Calculations on a surface F atom (bonded to Hf, and to Mo of the adsorbate; 2.0 Å below the adsorbate-free surface's top heavy atom) beside intact adsorbed MoO2Cl2 on amorphous HfO₂ surface at a coverage of 6.7 F atoms per nm² (adsorbed at an areal density of 0.84/nm²) with PBEsol ΔSCF on r²SCAN+rVV10 geometries (remark: its lab check passed, but had no case like this; one small patch, and a learned potential made the glass; the surface is metastable, as it has a lower form; at best metastable, as a reacted form is lower) yield a binding energy Eb of the fluorine 1s level with respect to the vacuum level of the surface without adsorbates (calibrated to one measured line) of 691.10 eV. Calculations on an F atom (in F4S, which has no bond to the surface; bonded to S; one of 2 alike) of reacted SF6 (split into F4S (with no bond to the surface) and 2 × F (on Si)) on Si(100)-(2×1) with every dimer capped by one NH₂ and one H, the NH₂ groups aligned on one side of the row (adsorbed at an areal density of 0.85/nm²) with r²SCAN ΔSCF on r²SCAN+rVV10 geometries (remark: its lab check passed, but had no case like this; other products may be lower; less sure, as electrons probably drifted into a level that the hole pulls down) yield a binding energy Eb of the fluorine 1s level with respect to the vacuum level of the surface without adsorbates (calibrated to one measured line) of 692.41 eV. With HSE06 ΔSCF on r²SCAN+rVV10 geometries, we obtain for an F atom (in F4W; bonded to W; one of 2 alike) of the adsorbed product of the step WF5* → WF4* + F* (earlier: WF6 dissociates at its bond to F) on bare, unpassivated (0001) surface of the α polymorph of Al₂O₃ (adsorbed at an areal density of 0.73/nm²) (remark: its lab check passed, but had no case like this; the product may have lower forms; less sure, as electrons probably drifted into a level that the hole pulls down) a binding energy Eb of the fluorine 1s level with respect to the vacuum level of the surface without adsorbates (calibrated to one measured line) of 690.36 eV. Calculations on an F atom (bonded to Si of the surface; F-surface Si 1.61 Å) of reacted MoF6 (split into F3Mo (on N) and 3 × F (on Si)) on bare β-Si3N4(0001) (coverage 0.67 per nm²) with PBEsol ΔSCF on r²SCAN+rVV10 geometries (remark: its lab check passed, but had no case like this; the surface is metastable, as it has a lower form; other products may be lower) yield a binding energy Eb of the fluorine 1s level with respect to the vacuum level of the surface without adsorbates (calibrated to one measured line) of 691.96 eV. With r²SCAN ΔSCF on r²SCAN+rVV10 geometries, we obtain for an F atom (bonded to Mo; F-Mo 1.85 Å) of intact adsorbed MoF6 on bare GaN(10-10) (coverage 1.01 per nm²) (remark: its lab check passed, but had no case like this; less sure, as electrons probably drifted into a level that the hole pulls down) a binding energy Eb of the fluorine 1s level with respect to the vacuum level of the surface without adsorbates (calibrated to one measured line) of 689.11 eV. With PBEsol ΔSCF on r²SCAN+rVV10 geometries, we obtain for an F atom (in F5Mo; bonded to Mo; one of 3 alike) of reacted MoF6 (split into F5MoO (with O from the slab, on In) and F (on In)) on bixbyite In₂O₃(111) fluorinated to 3.4 bridge-bonded F atoms nm⁻² (adsorbed at an areal density of 0.56/nm²) (remark: its lab check passed, but had no case like this; other products may be lower; less sure, as electrons probably drifted into a level that the hole pulls down) a binding energy Eb of the fluorine 1s level with respect to the vacuum level of the surface without adsorbates (calibrated to one measured line) of 691.13 eV. Calculations on an F atom (bonded to Cl) of intact adsorbed ClF3 on hydroxylated wurtzite ZnO(0001) (5.6 bridging OH/nm²) (adsorbed at an areal density of 0.92/nm²) with HSE06 ΔSCF on r²SCAN+rVV10 geometries (remark: its lab check passed, but had no case like this; the slab has an unscreened polarization field; partly dissociated, with a bond stretched by over 18%; the slab's own field lowers the top's lines by roughly 0.2 eV against the substrate's; at best metastable, as a reacted form is lower; a bond of the surface opens; less sure, as electrons probably drifted into a level that the hole pulls down) yield a binding energy Eb of the fluorine 1s level with respect to the vacuum level of the surface without adsorbates (calibrated to one measured line) of 688.50 eV. Calculations on a surface F atom (bonded to Si, and to Zr of the adsorbate; 0.5 Å below the adsorbate-free surface's top heavy atom) beside intact adsorbed ZrCl4 on amorphous SiO₂ surface at a coverage of 4.1 F atoms per nm² (adsorbed at an areal density of 0.69/nm²) with r²SCAN ΔSCF on r²SCAN+rVV10 geometries (remark: its lab check passed, but had no case like this; one small patch, and a learned potential made the glass; the surface is metastable, as it has a lower form) yield a binding energy Eb of the fluorine 1s level with respect to the vacuum level of the surface without adsorbates (calibrated to one measured line) of 693.85 eV.